Crystal & Space group & System & Method & Remark & Result \\
\hline
K$_2$Zn$_3$S$_4$ & P2/c, monoclinic & - & r²SCAN & - & formation enthalpy -1.15 eV per atom \\
MnTi$_2$S$_6$ & P-3m1, trigonal & - & r2SCAN+rVV10 & the magnetic order is undecided & largest atom-resolved magnetic moment 3.04 μ_B; magnetization 0.21 T; energy gain of the FM state over the most stable alternative spin configuration 0.0 meV per magnetic atom \\
Sc4Sb3Se & Cmmm & (201) surface & r²SCAN & - & work function 3.83 eV \\
La4GeTe3 & Cmmm & (010) surface & GGA-PBEsol & - & γ$_{surf}$ 0.55 J m-2 \\
Sm$_4$N$_2$S$_3$ & C2/m, monoclinic & - & r²SCAN & 4f moments left out & magnetization M 0.00 μB/atom \\
Ti$_2$TaC & C2/m, monoclinic & (11-3) slab & r²SCAN & - & work function 3.80 eV \\
Pr$_2$Rh$_2$Cu & Cmce, orthorhombic & (110) slab & r²SCAN & - & work function 3.23 eV \\
MgZnS$_2$ & P-4m2, tetragonal & - & Boltzmann equation in r2SCAN & - & ratio of coherence conductivity κ$_c$ to total lattice thermal conductivity κ$_L$ at 300 K (BTE with the r2SCAN functional) 1.00 %; anisotropy factor κ$_{lat}$(max)/κ$_{lat}$(min) at T = 300 K from the BTE with the r2SCAN meta-GGA 1.26; lowest directional κ$_L$ at 300 K (r2SCAN, phonon BTE) 15.10 W m⁻¹ K⁻¹; r2SCAN BTE mode-averaged phonon linewidth normalized by frequency at 300 K 1.00 %; average κ$_L$ (r2SCAN, 300 K) 17.7 W m⁻¹ K⁻¹ \\
La$_2$Ni$_3$Rh & R-3m, rhombohedral & - & r²SCAN & - & magnetization M 0.00 μB/atom \\
GdCuS$_2$ & P2$_1$/c, monoclinic & - & r2SCAN with independent particles and HSE06's gap & - & variation of the optical absorption onset with polarisation 0.38 eV; electronic contribution to the relative permittivity at the independent-particle level 7.96; maximum theoretical power conversion efficiency (PCE) of a solar absorber layer 30 nm thick 6.8 %; α(589 nm) 0.00 per μm \\
cobalt manganite & I4$_1$/amd, tetragonal & - & HSE & - & formation enthalpy -1.84 eV per atom \\
GeSe2 & I-42d & - & HSE & - & mean atomic volume 28.7 A^3/atom \\